- tetragonal Au1 N1 Ta1 V2 in P4/mmm: DFT-r2SCAN 2p orbital population per N atom (occupied states) 4.2, centroid of the occupied N 2p PDOS (EF = 0) -6.30 eV
- hexagonal Au1 Ga3 Ge2 In3 in P-62m: DFT-r2SCAN 4s orbital population per Ga atom (occupied states) 1.3, centroid of the occupied Ga 4s PDOS (EF = 0) -5.52 eV, 4p orbital population per Ga atom (occupied states) 1.9, centroid of the occupied Ga 4p PDOS (EF = 0) -4.34 eV, 4s orbital population per Ge atom (occupied states) 1.4, centroid of the occupied Ge 4s PDOS (EF = 0) -8.06 eV
- orthorhombic LaBO3 (lanthanum borate) in Ama2: DFT-r2SCAN average Bader volume of La 18.8 Å3, average Bader volume of B 1.8 Å3, average Bader volume of O 16.1 Å3
- Rb2AlTe3O12 in R-3m: DFT-r2SCAN Curie transition temperature 67 K, magnetic transition temperature (MFA) 109 K, Curie–Weiss θ 109 K, magnon band width 486 meV
- monoclinic Cu5 Se2 Te2 in C2/m: DFT-r2SCAN reflectivity for light of wavelength 450 nm 23 %, reflectivity for light of wavelength 550 nm 18 %, reflectivity for light of wavelength 633 nm 39 %, reflectivity for light of wavelength 650 nm 42 %
- tetragonal Au4 Ca2 Ga3 Sc1 in P-4m2: DFT-r2SCAN L* (CIELAB colour) 82, a* value 0.00, CIELAB yellow-blue coordinate b* 1, C* (CIELAB color) 1
- rhombohedral Cu1 Ge4 Pd2 in R-3m: DFT-r2SCAN 4d orbital population per Pd atom (occupied states) 9.2, centroid of the occupied Pd 4d PDOS (EF = 0) -4.02 eV, 3d orbital population per Cu atom (occupied states) 9.7, centroid of the occupied Cu 3d PDOS (EF = 0) -3.57 eV, 4s orbital population per Ge atom (occupied states) 1.5, centroid of the occupied Ge 4s PDOS (EF = 0) -8.47 eV
- tetragonal La1 Mn1 Pd1 Si2 in I-4m2: DFT-r2SCAN 5d-projected local density of states at the Fermi level per eV per lanthanum atom 0.34, 4f-projected local density of states at the Fermi level per eV per lanthanum atom 0.065, 3d-projected local density of states at the Fermi level per eV per manganese atom 0.30, 4d-projected local density of states at the Fermi level per eV per palladium atom 0.19, 3p-projected local density of states at the Fermi level per eV per silicon atom 0.22
- AuInZrTe3 in P21/m: r²SCAN + spin-orbit coupling hole-band spin splitting 0.00 meV, spin-splitting coefficient αVB 0.00 eV Å, CB spin splitting 0.00 meV, spin-splitting coefficient αCB 0.00 eV Å
- rhombohedral B6 Cr1 In1 O18 Sr6 in R-3: r²SCAN+U main component Vzz of the EFG tensor at B 2.72 ×10²¹ V/m², B-site field-gradient asymmetry parameter 0.19, magnitude of the B quadrupole coupling constant 2.67 MHz, maximum boron nuclear quadrupole resonance (NQR) frequency 1.34 MHz
- MgPd6Cu2 in P-3m1: DFT-r2SCAN ωp 4.06 eV, square root of the mean-square Fermi velocity 3.19 ×10⁵ m/s, ρ0 × λ 13.8 ×10⁻¹⁶ Ω m², minimum plasma frequency 3.66 eV, maximum plasma frequency 4.75 eV, ρλ product along the best axis 11.2 ×10⁻¹⁶ Ω m²
- rhombohedral Ca3 Mn1 Ni8 in R3m: DFT-r2SCAN 3d-projected local density of states at the Fermi level per eV per calcium atom 0.21, 3d-projected local density of states at the Fermi level per eV per manganese atom 0.18, 3d-projected local density of states at the Fermi level per eV per nickel atom 0.68